According to GW (G₀W₀@r²SCAN), In16GeTe7S16 (space group Cmm2) (start: r²SCAN) has a calculated band gap of 1.97 eV.
At the r2SCAN level, AgIn2N4P (space group #31) shows a calculated band gap of 0.72 eV.
At the HSE06 level, Hf3TeSe5 (space group P31m) shows a calculated band gap of 0.93 eV.
According to HSE06, O3PdZn (space group #148) has a calculated band gap of 2.88 eV.
At the HSEsol level, Ca4N4Ti (space group #215) shows a calculated band gap of 2.56 eV.
At the HSE06 level, La7O48Sb8TeTi8 (space group #1) shows a calculated band gap of 1.33 eV.
According to r2SCAN, Pd3Be16Zn5 (space group P-43m) has a calculated band gap of 0.00 eV.
At the GW (G₀W₀@r²SCAN) level, Sr2ZrTiN4 (space group P4mm) (start: r²SCAN) shows a calculated band gap of 2.18 eV.